[r2SCAN meta-GGA] a-InGaZnO4 model prepared by cooling at 3 K/ps, In atom (bonded to 6 O at 2.10 to 2.26 Å), defect-free, melt-quenched sample 1 (remark: such values missed their lab check, which had only other elements; a learned potential made the glass): C_Q (e²qQ/h) of ¹¹⁵In = -76 MHz, electric field gradient asymmetry parameter = 0.30